Calculations on BaCuO$_{2}$ [Cmcm, no. 63] with r²SCAN yield a stiffness matrix element C$_{11}$ of 104 GPa, a stiffness matrix element C$_{12}$ of 67.9 GPa, a stiffness matrix element C$_{13}$ of 46.6 GPa, a stiffness matrix element C$_{22}$ of 193 GPa, a stiffness matrix element C$_{23}$ of 72.4 GPa and a stiffness matrix element C$_{33}$ of 168 GPa.
Calculations on Mg2Ga5 [I4/mmm] with r²SCAN yield a G-modulus of 35.2 GPa, an elastic modulus of 89.1 GPa, a Poisson ratio (ν) of 0.27, a ρ$_{calc}$ of 5.09 g/cm3, a bulk modulus under hydrostatic loading of 63.4 GPa and a universal elastic anisotropy index of 0.56.
Calculations on Rh$_{2}$O$_{3}$ [Pbca, no. 61] with r²SCAN yield an electron effective mass along [010] of 0.94 m₀, an electron effective mass along a of 1.8 m₀ and an electron effective mass along c of 4.5 m₀.
Calculations on CuVS$_{3}$ [Pnma, no. 62] with r²SCAN yield a mean Bader atomic volume of copper of 12.2 Å³, a mean Bader atomic volume of vanadium of 8.6 Å³ and a mean Bader atomic volume of sulfur of 23.1 Å³.
With r²SCAN, we obtain for CrFeAlB$_{2}$ [Amm2, no. 38] a stiffness matrix element C$_{11}$ of 428 GPa, a stiffness matrix element C$_{12}$ of 96.7 GPa, a stiffness matrix element C$_{13}$ of 114 GPa, a stiffness matrix element C$_{22}$ of 497 GPa, a stiffness matrix element C$_{23}$ of 129 GPa and a stiffness matrix element C$_{33}$ of 374 GPa.
Calculations on ZrNi$_{4}$Rh [F$\bar{4}$3m, no. 216] with r²SCAN yield a formation enthalpy of -0.38 eV per atom.
Calculations on KLiPbF$_{6}$ [P$\bar{3}$1c, no. 163] with r²SCAN yield an effective mass of conduction electrons within the a–b plane of 1.1 m₀ and an electron effective mass along c of 1.7 m₀.
With r2SCAN+rVV10, we obtain for ordered Cs$_{1.5}$Na$_{1.5}$Bi [P3m1, no. 156] an E$_{hull}$ of 43 meV atom⁻¹, an atomization energy per atom of 1.83 eV per atom, a ρ$_{calc}$ of 4.17 g/cm3 and a formation energy E$_{f}$ calculated with spin–orbit coupling (SOC) of -0.475 eV per atom.
Calculations on La$_{3}$PSe$_{2}$ [Immm, no. 71] with r2SCAN+rVV10 yield a 5d-projected local density of states at the Fermi level per eV per lanthanum atom of 0.63, a 4f-projected local density of states at the Fermi level per eV per lanthanum atom of 0.12, a 3p-projected local density of states at the Fermi level per eV per phosphorus atom of 0.064 and a 4p-projected local density of states at the Fermi level per eV per selenium atom of 0.053.
Calculations on MgNi$_{4}$Sn$_{6}$ [I$\bar{4}$2m, no. 121] with r²SCAN yield a density of states at the Fermi level with spin-orbit coupling of 0.41 per eV per atom.
Calculations on ScHf3Pt12 [P4/mmm] with r²SCAN yield a product of resistivity and electron mean free path along the least favourable axis of 31.3 ×10⁻¹⁶ Ω m².
Calculations on In$_{2}$GeS$_{4}$ [C2/m, no. 12] with r²SCAN yield a stiffness matrix element C$_{11}$ of 82.7 GPa, a stiffness matrix element C$_{12}$ of 39.0 GPa, a stiffness matrix element C$_{13}$ of 37.7 GPa, a stiffness matrix element C$_{22}$ of 109 GPa, a stiffness matrix element C$_{23}$ of 32.8 GPa and a stiffness matrix element C$_{33}$ of 124 GPa.